Simulation summary

Crystal  System  Method  Remark  IR intensity gained per cell (single-line equivalent at equal height) [km/mol]
α-cristobalite SiO2(101) with 4.9 single silanols per nm²  gain peak (mostly the antisymmetric C-H stretch of CH3 bonded to C) in the infrared difference spectrum (after less before, reacting groups only, field normal to the surface, 20 cm-1 line width) of the step O-H* + SiMe3(NEt2) → O-SiMe2(NEt2)* + CH4, 1.6 nm² cell  r2SCAN+rVV10  not checked against measurements; the product may have lower forms  25